Calculated properties

formula; symmetry; system; theory; result
wurtzite AlP; P63mc, #186; (11-20) face, AlP termination above AlP, from the bulk band edges; r2SCAN meta-GGA; electron affinity 3.52 eV
CuAuGa2O4; P-6m2, #187; chromium on the copper site; HSE06 hybrid DFT; "transition level above valence band (+1/0) 0.68 eV; transition level below conduction band (+1/0) 0.81 eV"